- amorphous Si₃N₄ film surface with NH₂ and NH site densities of 4.3 and 4.3 nm⁻², respectively, reaction [C4H6O2]H* + RuO4 → [C4H6O2]ORuO2(OH)* at a full inhibitor layer of butanoic acid (bound by nPrCOOH + NH2* → C4H7O2* + NH3; 4.3 per nm²), less one molecule per cell,, 1.16 nm² supercell: r2SCAN+rVV10 (remark: one patch of a glass that a learned potential made; the slab has a lower form) r‡(H–O) for the reacting atoms 1.12 Å, r‡(C–O) for the reacting atoms 2.51 Å, r‡(C–H) for the reacting atoms 1.47 Å
- SiOCH model surface of methylated a-SiO₂ (2.8 Si-CH₃/nm², 1.4 OH/nm²), reaction O-H* + Ru(acac)3 → O-Ru(acac)2* + Hacac (Ru(acac)3 = tris(acetylacetonato)ruthenium) at a full inhibitor layer of bis(dimethylamino)dimethylsilane (bound by SiMe2(NMe2)2 + H* → SiC4H12N* + C2H7N; 0.7 per nm²), 1.45 nm² supercell: r2SCAN+rVV10 (remark: one patch of a glass that a learned potential made; the slab may have a lower form) reacting H-O distance at the transition state (shorter of two) 1.11 Å, longer reacting H-O distance at the transition state 1.35 Å, shortest of 3 reacting Ru–O distances in the TS geometry 2.04 Å, longest of the 3 reacting Ru–O distances at the transition state 3.27 Å